HSE06 run on α-Al2O3, C_O–C_Al complex (remark: C_Al–C_O(+5) may not be converged; the host may rearrange around C_Al–C_O(+5); C_O(+4) may not be converged; a level of C_Al–C_O may be missing) finished: binding energy (positive if they attract) (C_Al(+1) + C_O(+4) → C_Al–C_O(+5)) = 2.90 eV